Simulation summary

NiMgO2 (space group P4/mmm), temperature: 300
functional: Boltzmann equation in PET-OMat, on a structure that the potential relaxed and DFT didn't
mean width of the phonons, as a share of their frequency, at 300 K by the Boltzmann equation in a learned potential: 1.70 %
share of the lattice thermal conductivity that is tunnelling between modes at 300 K by the Boltzmann equation in a learned potential: 0.97 %
share of the heat-carrying phonons' scattering that is by four-phonon collisions at 300 K by the Boltzmann equation in a learned potential: 7.7 %
free path beyond which half of the heat is carried at 300 K by the Boltzmann equation in a learned potential: 222.9 nm

Al2Te5 (space group I4/m)
functional: HSE06
theoretical band gap: 1.79 eV